Compound  System  Functional  Remark  Areal density of contacts from the film's O to the electrode's Rh [per nm²]  Shortest length of contacts from the film's O to the electrode's Rh [Å]  Mean length of contacts from the film's O to the electrode's Rh [Å]  Areal density of contacts from the film's Zr to the electrode's Rh [per nm²]  Shortest length of contacts from the film's Zr to the electrode's Rh [Å]  Mean length of contacts from the film's Zr to the electrode's Rh [Å]
FE Hf$_{0.5}$Zr$_{0.5}$O$_{2}$(111) (Pca2_1) between (111)-oriented rhodium plates with no voltage across them  4 cation planes thick, ordered alloy, fcc Rh strained to fit the film, abrupt single-domain model, polarization counted from cubic fluorite, at the interface that the polarization points toward  r2SCAN+rVV10  not checked against measurements  6.6  2.02  2.06  17.7  2.86  3.35